DFT results

According to DFT (r2SCAN), tetragonal CaPt4Ge2 in P42/mnm, #136 has a bare intraband plasma frequency ħω_p of 4.02 eV, a minimum unscreened ħω_p over polarizations of 3.17 eV, a lowest volume plasmon energy Ep of 14.42 eV, a −ε1/ε2 at 633 nm of 0.12, a percentage of solar radiation absorbed by an opaque slab of 41 % and a visible transmittance T_vis at a film thickness of 10 nm of 22 %.